Calculated properties

At the PBEsol level, C15 ScIr2 (using the UIr2 cell parameters) shows a Poisson's ratio ν_H in the Hill approximation of 0.290, a polycrystalline longitudinal sound velocity of 4.801 km s⁻¹, an isotropic aggregate V_S of 2.611 km s⁻¹ and a Debye characteristic temperature from elastic data of 336.6 K.
According to PBEsol, Li2MoSe4 (Fd-3m) has a Poisson's ratio ν_H in the Hill approximation of 0.310, a polycrystalline longitudinal sound velocity of 3.351 km s⁻¹, an isotropic aggregate V_S of 1.759 km s⁻¹, a Debye characteristic temperature from elastic data of 207.6 K and a hole eff. mass (directional harmonic avg.) of 0.326 m0.
At the r2SCAN level, cubic Ru3GaC (Pm-3m) shows a Poisson's ratio ν_H in the Hill approximation of 0.284, a polycrystalline longitudinal sound velocity of 6.701 km s⁻¹, an isotropic aggregate V_S of 3.683 km s⁻¹ and a Debye characteristic temperature from elastic data of 523.1 K.
According to r2SCAN, half-Heusler LiInGe (F-43m) has a Poisson's ratio ν_H in the Hill approximation of 0.179, a polycrystalline longitudinal sound velocity of 4.557 km s⁻¹, an isotropic aggregate V_S of 2.850 km s⁻¹ and a Debye characteristic temperature from elastic data of 338.6 K.
According to HSE06, Sr2CdSeO6 (Fm-3m) (on the lattice of Ba2CdSeO6) has a Poisson's ratio ν_H in the Hill approximation of 0.323, a polycrystalline longitudinal sound velocity of 5.177 km s⁻¹, an isotropic aggregate V_S of 2.647 km s⁻¹ and a Debye characteristic temperature from elastic data of 369.9 K.
Experiment gives unstrained CdO (NaCl structure, Fm-3m) a Debye temperature of 255 K (diffraction, neutral-atom scattering factors, X-ray Debye-Waller factors). According to r2SCAN, CdO (Fm-3m) (on the lattice of CaO) has a Poisson's ratio ν_H in the Hill approximation of 0.327, a polycrystalline longitudinal sound velocity of 4.772 km s⁻¹, an isotropic aggregate V_S of 2.421 km s⁻¹ and a Debye characteristic temperature from elastic data of 336.0 K.
At the PBEsol level, LuFeSi (I4/mmm) shows a Poisson's ratio ν_H in the Hill approximation of 0.246, a polycrystalline longitudinal sound velocity of 4.793 km s⁻¹, an isotropic aggregate V_S of 2.783 km s⁻¹ and a Debye characteristic temperature from elastic data of 363.0 K.
Experimentally, CuI (F-43m) has a longitudinal speed of sound of 2.797 km/s (zincblende, single crystal, 300 K, Hill average of single-crystal constants, ultrasonic pulse) and a Debye temperature of 181 K (zincblende). At the LDA+U level, zinc-blende copper(I) iodide shows a Poisson's ratio ν_H in the Hill approximation of 0.358, a polycrystalline longitudinal sound velocity of 3.437 km s⁻¹, an isotropic aggregate V_S of 1.616 km s⁻¹ and a Debye characteristic temperature from elastic data of 183.1 K.
According to HSE06, cubic HfNi4Hg (F-43m) has a Poisson's ratio ν_H in the Hill approximation of 0.325, a polycrystalline longitudinal sound velocity of 4.696 km s⁻¹, an isotropic aggregate V_S of 2.393 km s⁻¹ and a Debye characteristic temperature from elastic data of 337.7 K.
According to LDA, cubic Cu3Mg (Pm-3m) has a Poisson's ratio ν_H in the Hill approximation of 0.334, a polycrystalline longitudinal sound velocity of 5.092 km s⁻¹, an isotropic aggregate V_S of 2.545 km s⁻¹ and a Debye characteristic temperature from elastic data of 369.9 K.
At the r2SCAN level, cubic Mg2GeS4 (Fd-3m) shows a Poisson's ratio ν_H in the Hill approximation of 0.273, a polycrystalline longitudinal sound velocity of 6.640 km s⁻¹, an isotropic aggregate V_S of 3.709 km s⁻¹ and a Debye characteristic temperature from elastic data of 456.9 K.
According to r2SCAN, cubic La3RuSi (Pm-3m) has a Poisson's ratio ν_H in the Hill approximation of 0.298, a polycrystalline longitudinal sound velocity of 4.025 km s⁻¹, an isotropic aggregate V_S of 2.159 km s⁻¹ and a Debye characteristic temperature from elastic data of 228.7 K.
According to HSE06, Li3TaO4 (I-43m) has a Poisson's ratio ν_H in the Hill approximation of 0.239, a polycrystalline longitudinal sound velocity of 5.729 km s⁻¹, an isotropic aggregate V_S of 3.356 km s⁻¹ and a Debye characteristic temperature from elastic data of 526.9 K.
At the PBEsol level, cubic Cs2TlCrF6 (Fm-3m) shows a Poisson's ratio ν_H in the Hill approximation of 0.335, a polycrystalline longitudinal sound velocity of 3.317 km s⁻¹, an isotropic aggregate V_S of 1.653 km s⁻¹ and a Debye characteristic temperature from elastic data of 207.5 K.
According to SG4, cubic NiZnC6N6 (Fm-3m) has a Poisson's ratio ν_H in the Hill approximation of 0.392, a polycrystalline longitudinal sound velocity of 6.546 km s⁻¹, an isotropic aggregate V_S of 2.762 km s⁻¹ and a Debye characteristic temperature from elastic data of 346.9 K.
At the vdW-DF2 level, cubic TiMoCo6 (Fm-3m) shows a Poisson's ratio ν_H in the Hill approximation of 0.261, a polycrystalline longitudinal sound velocity of 6.496 km s⁻¹, an isotropic aggregate V_S of 3.693 km s⁻¹ and a Debye characteristic temperature from elastic data of 531.3 K.